r2SCAN on HSE06 geometries gives F on O's site next to In on Hf's site in monoclinic HfO2 (P21/c) (charge -1, spin 1/2, on the O site with 3 Hf at a mean 2.08 Å, about C1 symmetry, nucleus: O with 2 Hf at 1.97 to 2.06 Å and 1 In at 2.16 Å, 2.16 Å from the atom with the most spin) (remark: this charge is never the stable one) an e²qQ/h for ¹⁷O of -1.51 MHz and a site spin magnetisation (Voronoi-cell integration) of 0.049 electrons.
HSE06 on r2SCAN geometries predicts that an O atom (bonded to 2 In, 1 Ga and 1 Zn at 1.88 to 2.23 Å) in amorphous In-Ga-Zn-O (In:Ga:Zn = 2:1:3) (defect-free quenched configuration #5) (remark: such values missed their lab check; a learned potential made the glass) has a ¹⁷O quadrupole coupling C_Q (eQV_zz/h) of -1.89 MHz.
r2SCAN ΔSCF on r2SCAN+rVV10 geometries gives a Ru atom (bonded to 9 C, and to Ga of the surface) of intact adsorbed RuCp2 on bare GaN(10-10) (coverage 1.01 per nm²) (remark: its lab check passed, but had no case like this; partly dissociated, with a bond stretched by over 18%; its calibration, in a metal, may not carry over; less sure for a transition metal in a compound) a Ru 3d5/2 core-level binding energy (CLBE, from the surface's pre-adsorption vacuum level, aligned to one measured peak) of 285.41 eV.
DFT (r2SCAN) gives a Ga atom (bonded to 4 O; 3.49 Å from the defect) at an O vacancy (charge +2; the missing O was bonded to 3 In and 1 Ga; nearest metals In at 2.0 Å, In at 2.1 Å, Ga at 2.3 Å, In at 2.5 Å and Ga at 3.3 Å) in a-In-Ga-O (cation ratio In:Ga = 1:1) (remark: such values missed their lab check; a learned potential made the glass) a C_Q(⁷¹Ga) of -17.6 MHz and an asymmetry ηQ of the quadrupole coupling tensor of 0.11.
DFT-LDA gives a parallel bilayer of Bi2Te3 in AbCaB CaBcA stacking (sites lettered from the bottom, anions in capitals) (remark: not checked against measurements) an interlayer distance between facing atomic planes of 2.555 angstrom, an interlayer shear frequency ωS in the rigid-layer model of 18.0 cm⁻¹ and an ω_LBM (rigid layers) of 22.8 cm⁻¹.
hybrid DFT (HSE06) predicts that a Cr substitutional on Ti in tetragonal STO (I4/mcm) (total spin moment of 1 μB in the +1 charge state and 2 μB in the 0 charge state) (remark: depends on the cell's size; may include a distortion of the host itself; such values missed their lab check) has a Franck–Condon energy EFC in final charge state +1, from the ground-state geometry of initial charge state 0 of 1.08 eV, a S (q = +1, from the q = 0 geometry) of 26, an energy of the effective phonon mode at charge +1, 1D configuration coordinate for the +1/0 transition of 34 meV, a Franck–Condon energy EFC in final charge state 0, from the ground-state geometry of initial charge state +1 of 1.24 eV, a S (q = 0, from the q = +1 geometry) of 31 and an energy of the effective phonon mode at charge 0, 1D configuration coordinate for the +1/0 transition of 33 meV.
DFT (r2SCAN) gives Ga migration by the interstitial mechanism in TiAlN2 (I41/amd) (an ordered alloy) (remark: not checked against measurements; a lower, disordered structure isn't counted) a migration barrier Em (∥ [001]) of 0.81 eV, an activation energy for migration in three dimensions of 0.84 eV and a transition-state solution energy of Ga, highest saddle, vs. elemental bulk Ga of 12.01 eV.
G₀W₀@r2SCAN + r2SCAN relaxation energies gives Bi on Al's site in GaAl7N8 (Cm) (an ordered alloy, on the 4b site with 4 N neighbours at a mean 1.89 Å) (remark: spin-orbit coupling matters here, and is left out; the host's gap may be too narrow; not converged with the cell's size; not checked against measurements) an E(2+/1+) - E_VBM of 2.02 eV, an E(1+/0) - E_VBM of 2.77 eV and an acceptor ionization energy (0/1-) of 5.10 eV.
r2SCAN+rVV10 gives MoF6 on the wurtzite ZnO(10-10) facet, hydroxylated with 3.0 terminal and 3.0 bridging OH per nm² and carrying 3.0 H2O per nm² (coverage 0.75 per nm², reacted: MoOF6 (with O from the surface, on Zn)) (remark: not checked against measurements; other products may be lower) a reaction energy for chemisorption from the gas, with reaction at the surface (negative = exothermic) of -2.39 eV.
r2SCAN+rVV10//rev-vdW-DF2 predicts that Al(C2H5)3 adsorbed on Ta-precovered (17.9 nm⁻²) Al-terminated Al3Ta(110) (in-plane cell area 1.4 nm²) (remark: the same calculation in rev-vdW-DF2 missed its lab check on clean surfaces; an adsorbed state may be short-lived; it may split as it lands) has an Ead (negative = bound) of -4.23 eV.
PBEsol ΔSCF on r2SCAN geometries gives Hf on Zr's site next to a vacancy of O in monoclinic ZrO2 (P21/c) (charge 0, on the O site with 4 Zr at 2.15 to 2.27 Å, atom: O with 1 Hf at 2.11 Å and 3 Zr at 2.15 to 2.32 Å, 2.1 Å from the defect) (remark: such values missed their lab check) an O 1s core-level shift relative to the same site in the perfect crystal of 0.02 eV and an O 1s BE shift referenced to the mean over O sites in the pristine host of 0.25 eV.
hybrid DFT (HSE06) gives an As substitutional on Ga in gallium phosphide (GaP) (ground-state structure at each charge state q) (remark: not checked against measurements) a defect relaxation volume for q = 0 of 8.9 Å^3, a strain derivative of the formation energy in charge state 0 under tensile biaxial strain in the (001) plane of -56 meV/% and a dE_f/dε (uniaxial stress ∥ [110], tensile ε > 0, q = 0) of -27 meV/%.
optB88-vdW on rev-vdW-DF2 geometries gives an ordered monolayer of the sulfonic acid C4H10O3S (R-SO3H → RSO3* + ½ H2, R = butyl) on pristine (111) facet of Ir (coverage 5.24 molecules nm⁻², 1 per surface cell) (remark: not checked against measurements; noisy by about 0.05 eV) a bare-substrate work function of 5.77 eV.
LAK on r2SCAN geometries gives an O atom (bonded to 1 In, 1 Ga and 1 Zn; 3.75 Å from the defect) at an O vacancy (charge +2; the missing O was bonded to 2 Ga and 1 Zn; nearest metals Ga at 1.9 Å, Zn at 2.1 Å, Ga at 2.6 Å, Ga at 3.2 Å and Zn at 3.3 Å) in amorphous In-Ga-Zn oxide (In:Ga:Zn = 1:3:2) (remark: such values missed their lab check; a learned potential made the glass) a ¹⁷O quadrupole coupling C_Q (eQV_zz/h) of 3.49 MHz.
binary-encounter-Bethe (BEB) theory on Hartree-Fock orbitals with an ωB97M-V threshold predicts that gaseous AsMe2(OSiMe3) (name: dimethyl(trimethylsiloxy)arsine) (remark: not checked against measurements) has a total electron-impact ionization cross section at 10 eV of 0.299 Å², a total electron-impact ionization cross section at 12 eV of 0.892 Å², a total electron-impact ionization cross section at 15 eV of 2.56 Å², a total electron-impact ionization cross section at 20 eV of 7.73 Å², a total electron-impact ionization cross section at 30 eV of 15.2 Å² and a total electron-impact ionization cross section at 50 eV of 21.2 Å².
binary-encounter-Bethe (BEB) theory on Hartree-Fock orbitals with an ωB97M-V threshold gives gaseous SnMe3(OPh) (name: trimethyl(phenoxo)tin) (remark: this method missed its lab check) a peak electron-impact TICS of 26.2 Å².
hybrid DFT (HSE06) predicts that a Fe substitutional on Y in rhombohedral yttrium oxyfluoride (R-3m) has a distance between Fe and its nearest neighbor O in the 0 charge state of 1.92 angstrom, a displacement of Fe from the lattice site in charge state 0 of 0.53 angstrom, a distance between Fe and its nearest neighbor O in the -1 charge state of 2.00 angstrom, a displacement of Fe from the lattice site in charge state -1 of 0.40 angstrom, a distance between Fe and its nearest neighbor O in the -2 charge state of 1.91 angstrom and a displacement of Fe from the lattice site in charge state -2 of 0.94 angstrom.
RPBE on r2SCAN geometries predicts that a Ru substitutional on Si in dinickel silicide (Ni2Si) (Pnma) (chemical-potential range limited by precipitation of the pure elements or by vacancies forming spontaneously, without other compounds as competing phases) (remark: not checked against measurements) has a defect formation energy of dissolved Ru, Ni-rich chemical potentials, bulk Ru reference of 1.33 eV and a defect formation energy of dissolved Ru, Si-rich chemical potentials, bulk Ru reference of 2.87 eV.
HSE06 ΔSCF on r2SCAN+rVV10 geometries gives a surface S atom (bonded to Ge, and to Si of the adsorbate; 0.1 Å above the adsorbate-free surface's top heavy atom) beside the adsorbed product of the step S-H* + SiH3(NiPr2) → S-SiH3* + HNiPr2 on Ge(100)-(2×1) slab with one SH at the same end of every dimer in a row and one H at the opposite end (coverage = 0.78/nm2) (remark: its lab check passed, but had no case like this; the product may have lower forms) a S 2p3/2 core-level binding energy (CLBE, from the surface's pre-adsorption vacuum level, aligned to one measured peak) of 166.88 eV.
PBEsol ΔSCF on r2SCAN+rVV10 geometries predicts that a C atom (in C4H10AlO; bonded to H, O and 2 C) of reacted AlMe2(OiPr) (split into C4H10AlClO (with Cl from the slab, with no bond to the surface) and CH3 (on Si)) on chlorine-passivated Si(111) surface with one Cl per outermost Si atom (coverage = 0.87/nm2) (remark: its lab check passed, but had no case like this; other products may be lower) has a C 1s core-level binding energy (CLBE, from the surface's pre-adsorption vacuum level, aligned to one measured peak) of 291.19 eV.
RPBE//rev-vdW-DF2 predicts that the reaction IrCl(CO)* → IrCl* + CO* on Si-terminated IrSi(011) (axes b < a < c) precovered with 2.5 Cl per nm² (in-plane cell area 1.57 nm²) (remark: this method puts whole depositions too far uphill; an adsorbed state may be short-lived) has a ΔEr (each adsorbed species calculated separately) of 0.55 eV.
ωB97X-D3(BJ) gives the metathesis reaction Co(CH2CHCH2)(CO)3 + AlI3 → CoI(CO)3 + Al(CH2CHCH2)I2 in the gas phase a length of the first reactant's cobalt–carbon bond undergoing reaction of 1.99 angstrom, a MBO(Co–C) for the reacting bond in the first reactant of 1.93, a Hirshfeld charge q_Co in reactant 1 of -0.02 e, a separation between the Al and I atoms of the second reactant's reacting bond of 2.43 angstrom, a MBO(Al–I) for the reacting bond in the second reactant of 1.29 and an aluminum partial charge in reactant 2 (Hirshfeld scheme) of 0.35 e.
rev-vdW-DF2 predicts that an ordered monolayer of the phosphonic acid C7H9O3P (R-PO(OH)2 → RPO3H* + ½ H2, R = benzyl) on pristine (0001) facet of Ru (coverage 3.17 molecules nm⁻², 1 per surface cell) (remark: this kind of calculation missed its lab check; such changes were mostly too negative) has a work function change upon coating of -1.97 eV.
hybrid DFT (HSE06) predicts that a near-interface V_As in a pseudomorphic In0.5Ga0.5As/InP(001) heterostructure (In0.5Ga0.5As side of interface 2, d = 9.6 Å, NN = 2 Ga + 2 In) (remark: one site in one model; this method missed its lab check) has an isotropic HFCC (115In) of the atom with the largest spin population, charge state +2 of 411.1 MHz.